bare a-InGaZnO₄ surface, surface Ga atom (bonded to 4 O, and to O of the adsorbate; 1.9 Å below the adsorbate-free surface's top heavy atom) beside intact adsorbed Si(OEt)4, coverage 0.86 per nm² | PBEsol ΔSCF on r²SCAN+rVV10 geometries (remark: its lab check passed, but had no case like this; one small patch, and a learned potential made the glass; at best metastable, as a reacted form is lower) | binding energy offset of the gallium 2p3/2 photoemission peak from the substrate's own peak: 0.25 eV